Calculated properties

Ca2AuGa (0 1 0) surface (#38), thickness t = 6.1 Å by DFT (LDA) => theoretical band gap 0.00 eV